Computed values

- Na2LiMoO3F3 in R3: PBEsol0 (remark: doubtful: the cell and its end members may not have kept one structure) energy of mixing from Na3MoO3F3 and Li3MoO3F3 in the R3 structure 8.818 meV/atom